DFT results

W (Im-3m), solute In on the (110) surface, unreconstructed, with the step along [1-11], on the vicinal (5 4 -1) surface with terraces 11.6 Å wide, one In per 8.2 Å of step, with In in place of a top-layer W atom at the step's foot; PBEsol; height h above the ideal (unrelaxed) step edge -1.45 Å; lateral distance from the unrelaxed step edge (positive towards the lower terrace) 1.73 Å; nearest In–W separation 2.71 Å
amorphous indium gallium zinc oxide with an atomic ratio of In:Ga:Zn = 1:1:4, Zn atom (neighbours O at 2.00, 2.02 and 2.03 Å; H at 1.64 Å; nearest metal Zn at 2.86 Å; 1.64 Å from the defect) at interstitial H (charge -1; as H on metal; nearest metals Zn at 1.6 Å, Zn at 1.8 Å, Zn at 2.7 Å, Zn at 3.0 Å and Ga at 3.1 Å); LAK on r2SCAN geometries (remark: such values missed their lab check; a learned potential made the glass; usually not the lowest form at this charge); C_Q(⁶⁷Zn) -18.8 MHz; quadrupolar asymmetry parameter ηQ 0.33
wurtzite GaN (P63mc, no. 186), Ca–Cd complex (Ca_{Ga}–Cd_{Ga}), M_tot = 1 μ_B at q = -1, M_tot = 0 μ_B at q = -2, metastable state at q = -2; DD-r2SCAN + one-dimensional multiphonon theory with HSE06 coupling (remark: the pair isn't bound at some charges; from an extrapolated curve; other routes probably dominate; such values missed their lab check badly, and real capture can be far faster); hole capture cross section by direct multiphonon emission at 300 K for the defect in charge state -2 1.2e-18 cm²
diffusion of the pair of substitutional Zn and a vacancy on Si sites in bulk tetragonal MoSi2; r2SCAN (remark: this method missed its lab check); migration activation energy 0.64 eV
hydrogenation of the surface acac ligand to Hacac* by CH3OH*, leaving CH3O*, on Ir(100), Hacac: acetylacetone (enol), acac: acetylacetonate; harmonic transition-state theory on rev-vdW-DF2 (remark: this method missed its lab check on barriers; close to its periodic image, so may depend on the cell's size); common logarithm of the rate constant of the forward reaction in s⁻¹ per site, at 200 °C and unit coverages 7.9; common logarithm of the rate constant of the forward reaction in s⁻¹ per site, at 300 °C and unit coverages 8.5; common logarithm of the rate constant of the forward reaction in s⁻¹ per site, at 400 °C and unit coverages 8.9; log10 of the site-normalized backward rate constant in s⁻¹ at unit coverages, 300 °C 6.6
H_i near the a-Y2O3/a-SiO2 interface, amorphous SiO2 layer, 1.3 Å away from interface 1, bonded to 1 oxygen when the charge is +1 and to 1 silicon when it is -1; HSE06 (remark: one site in one model; one charge is only metastable; this method missed its lab check); (+1/0) charge transition level above the VBM of amorphous Y2O3 5.56 eV; depth of the (+1/0) defect level below the conduction band edge of amorphous Y2O3 -0.41 eV; (+1/0) charge transition level above the VBM of amorphous SiO2 6.98 eV; depth of the (+1/0) defect level below the conduction band edge of amorphous SiO2 0.49 eV
S_Si + H near the SiO2/Si(001) interface, Si side of interface 1, d = 4.0 Å; r2SCAN (remark: one site in one model; one charge is only metastable; the same calculation in HSE06 missed its lab check); (+1/0) charge transition level above the Si VBM 0.84 eV; (0/-1) charge transition level above the Si VBM 1.03 eV
ZnF2(101), reaction Zn(acac)* + F* + Hacac(g) → Zn(acac)2* + HF(g) at a top Zn atom (originally bonded to 5 F), 1.32 nm² cell; r2SCAN+rVV10 (remark: not checked against measurements; a state may be metastable); ΔE of ligand uptake -0.22 eV
bare Co(0001), surface Co atom (bonded to H and 9 Co, and to C of the adsorbate; level with the adsorbate-free surface's top heavy atom) beside intact adsorbed CoCp2, coverage 1.19 per nm²; PBEsol ΔSCF on r2SCAN+rVV10 geometries (remark: its lab check passed, but had no case like this; partly dissociated, with a bond stretched by over 18%; at best metastable, as a reacted form is lower; about the mean of a spin-split line); Co 2p3/2 chemical shift referenced to the substrate's own Co 2p3/2 line -0.13 eV
rutile TiO2 (P42/mnm), Mo on Ti's site, net spin 0 μB at charge +2 and 1 μB at charge +1; r2SCAN (remark: depends on the cell's size; from an extrapolated curve; such barriers missed their lab check, and real ones can be far lower); classical electron capture barrier at charge +2 from the configuration coordinate diagram 0.03 eV; Eb (Marcus), electron capture, q = +2 0.03 eV
an O vacancy near the interface of amorphous La2O3 on amorphous HfO2, 3.5 Å into the amorphous La2O3 from interface 1, at a site bonded to 4 La; r2SCAN (remark: one site in one model; shallow levels aren't counted; the defect moves or rebonds away from this site; includes a wider rearrangement of the stack; a charge that is stable in HSE06 wasn't tried in r2SCAN; a lower structure may be missing); most stable defect charge state with the Fermi energy at the amorphous La2O3 valence-band edge 2 e; q at EF = E_CBM of amorphous La2O3 0.00 e
bare Cu(111), band of the C-H stretch of CH3 bonded to N (mixed with the symmetric C-H stretch of CH3 bonded to Si; 2 modes per cell) at the reacting site after the step SiMe3(NMe2) → SiMe3* + NMe2*, 0.9 nm² cell; r2SCAN+rVV10 (remark: not checked against measurements; the product may have lower forms); integrated IR absorption intensity per cell, polarised along the surface normal 35 km/mol
Se vacancy with one Cl atom added, near the a-HfO2/ML-WSe2 interface, d = 1.6 Å from interface 1 into ML WSe2; r2SCAN+rVV10 (remark: one site in one model; its depth differs with its charge; not checked against measurements); chlorine binding energy (positive when bound, relative to the free atom) for a charge-conserving reaction at q = -1 3.82 eV; chlorine binding energy (positive when bound, relative to the free atom) for a charge-conserving reaction at q = -2 4.22 eV; binding energy of Cl relative to the free atom (positive = bound), Fermi energy at the conduction band edge of monolayer WSe2 4.17 eV
substitutional Pd on one Si site 1.9 Å below the Si-terminated NbSi2(10-12) surface; RPBE on rescaled rev-vdW-DF2 geometries (remark: the same calculation in rev-vdW-DF2 missed its lab check on pure metals); formation energy of substitutional Pd on the Si site (referenced to the elemental solids) 1.16 eV; energy of the impurity at this site relative to the same kind of site 4.1 Å deep (negative means more stable here) -0.24 eV
isolated slab with 3 metal-atom layers built from bulk antipolar Pbca HfO2 in the (210) orientation, indices in the a, b, c = 10.0, 5.2, 5.0 Å setting, adsorbate-free; HSE06 on r2SCAN+rVV10 geometries (remark: not checked against measurements; it may have no barrier to the lower form; only metastable; the k-mesh can miss a band edge); χ (from bulk CBM, face with higher E_vac) 1.01 eV
amorphous indium gallium zinc oxide with an atomic ratio of In:Ga:Zn = 2:3:1, Zn atom (neighbours O at 1.93, 1.98 and 2.04 Å; H at 1.70 Å; nearest metal In at 2.88 Å; 1.7 Å from the defect) at an O vacancy holding one H (charge -1; as H on metal; the missing O was bonded to 2 In, 1 Ga and 1 Zn; nearest metals In at 1.7 Å, Zn at 2.2 Å, Ga at 2.3 Å, In at 3.1 Å and Ga at 3.4 Å); r2SCAN (remark: such values missed their lab check; a learned potential made the glass; it may ionize in a larger cell; metals trap two of the electrons, and in HSE06 such forms are almost never as stable as charge +1); C_Q(⁶⁷Zn) -17.7 MHz; quadrupolar asymmetry parameter ηQ 0.82
bare Si(100) p(2x2) slab with tilted dimers, one impact of a neutral 35 eV Ar atom, incident along the normal, aimed at a point 0.1 Å from the middle of the widest gap between the top atoms, on a line that passes 2.00 Å from Si 1.4 Å below the top and 0.10 Å from Si 2.7 Å below the top, slab at 0 K, depth below the host's uppermost atom (above it counts as negative); r2SCAN molecular dynamics (remark: one trajectory, not a mean); increase in potential energy at t = 1 fs -0.02 eV; increase in potential energy at t = 6 fs 0.05 eV; increase in potential energy at t = 11 fs 0.38 eV; increase in potential energy at t = 16.1 fs 1.56 eV; increase in potential energy at t = 21.3 fs 5.09 eV; increase in potential energy at t = 26.9 fs 11.95 eV
amorphous Ga-Zn oxide (Ga:Zn = 1:2), O atom (bonded to 1 Ga and 2 Zn; 2.77 Å from the defect) at an O vacancy (charge +2; the missing O was bonded to 2 Ga and 2 Zn; nearest metals Zn at 2.1 Å, Ga at 2.5 Å, Ga at 2.6 Å, Ga at 2.6 Å and Zn at 2.7 Å); HSE06 on r2SCAN geometries (remark: such values missed their lab check; a learned potential made the glass); ¹⁷O quadrupole coupling C_Q (eQV_zz/h) 3.38 MHz
OH⁻ attack on a WO2(OH)-OWO2OH cluster representing WO3 with W–O bond rupture in aqueous medium, 1 M etchant, +4 explicit H2O, hydrolytic cleavage; ωB97M-V/SMD//B3LYP-D4 (remark: this method missed its lab check; includes the metal's uptake of water; the metal may hold too few waters; forms with a further bridge, which can be much lower, were left out); electronic energy of the exit-channel complex relative to the separated-reactant asymptote -188.3 kJ mol⁻¹
intermediate of the gas-phase reaction Ru(EtCp)(dmpd) + Si(NH2)4 → Ru(EtCp)(NH2) + Si(NH2)3(CH(C(CH2)(CH3))2), singlet, with both the old and the new bonds; second reactant: a molecular model of an amino group; surface modeled: silicon nitride; dmpd: 2,4-dimethylpentadienyl; ωB97X-D3(BJ); r(Si–C) for the bond made in the reaction 1.92 Å; Mayer bond order of the Si–C bond formed in the reaction 0.95
TiF4* → TiF3* + F* on Si-terminated C54-TiSi2(111) with 5.9 I/nm² preadsorbed, surface cell area 1.36 nm²; harmonic transition-state theory on optB88-vdW//rev-vdW-DF2 (remark: the same calculation in rev-vdW-DF2 missed its lab check on clean surfaces' barriers; the layer has a lower arrangement that the search missed; the surface itself rearranges; a lower path, on which other bonds change too, may exist; DFT didn't follow the whole path; may be too fast, as any rise to the separated fragments isn't counted); log10 of the forward rate coefficient in s⁻¹ at 200 °C -8.5; log10 of the forward rate coefficient in s⁻¹ at 300 °C -5.3; log10 of the forward rate coefficient in s⁻¹ at 400 °C -3.0; log₁₀ of the reaction probability per gas-surface collision at 300 °C, without blocking by the layer -17.0
clean (0001) surface of β-Si3N4, C atom (in C10H29N5Ta; bonded to 3 H and N; C-N 1.46 Å; one of 7 alike) of reacted Ta(NMe2)5 (split into C8H23N4Ta (on N and Si), H (on N) and C2H6N (on Si)), adsorbed at an areal density of 0.67/nm²; HSE06 ΔSCF on r2SCAN+rVV10 geometries (remark: not checked against measurements; the surface is metastable, as it has a lower form; other products may be lower); C 1s core-level shift referenced to C with 3 H neighbours and one N neighbour in Ta(NMe2)5 vapour 0.86 eV
Pd at the Rh(111)/β-Si3N4(0001) coincidence interface, A = 1.56 nm² per solute, coincidence lattice of 25:3 surface meshes, azimuthal rotation 30°, Si3N4 strained by 2% and 2%; RPBE (remark: not checked against measurements; an idealized interface, with no sites tried inside the Si3N4); segregation energy at the most stable site, relative to a substitutional site in bulk Rh (negative = favorable segregation) -0.47 eV
an extra Mn atom in hydrogenated amorphous silicon nitride (SiN:H) with 20% H, charge +3, mean over cells' lowest sites; r2SCAN (remark: the glass is a bond-switching model; the guest binds to a flaw of the glass in some cells); QB(Mn) 1.54 e; net spin magnetization 4 μ_B